Computed values

DFT-r2SCAN predicts that LaVGe3 [P63/mmc] has a number of 5d electrons per lanthanum atom in filled states of 2.2, a barycentre of the filled part of the La 5d band referenced to the Fermi energy of -3.42 eV, a number of 4f electrons per lanthanum atom in filled states of 0.2, a barycentre of the filled part of the La 4f band referenced to the Fermi energy of -1.58 eV, a number of 3d electrons per vanadium atom in filled states of 4.0 and a barycentre of the filled part of the V 3d band referenced to the Fermi energy of -1.60 eV.
DFT-r2SCAN predicts that Hf$_5$Mn$_4$Ir [P4/mmm] has a shortest Hf–Mn bond length of 2.72 Å and a shortest Hf–Ir bond length of 2.82 Å.